According to r2SCAN, Ta2Sr4S9 (P321) has a net spin moment of 0.00 Bohr magnetons per atom.

At the r2SCAN level, Zr7Ni2As8 (Pm) shows a net spin moment of 0.00 Bohr magnetons per atom.

At the r2SCAN level, AlZnMn2 (P4/mmm) shows a net spin moment of 0.00 Bohr magnetons per atom.

According to r2SCAN, Sn2AgRh5 (Cmmm) has a net spin moment of 0.00 Bohr magnetons per atom.

According to r2SCAN, PdCaF6 (R-3) has a net spin moment of 0.00 Bohr magnetons per atom.

At the vdW-DF-cx level, Pb3O2(OH)2 (P-421c) shows a net spin moment of 0.00 Bohr magnetons per atom.

According to r2SCAN, Ti3AlSi2 (Pnma) has a net spin moment of 0.00 Bohr magnetons per atom.

According to r2SCAN, La3Mg3Ni2Zn (P-62m) has a net spin moment of 0.00 Bohr magnetons per atom.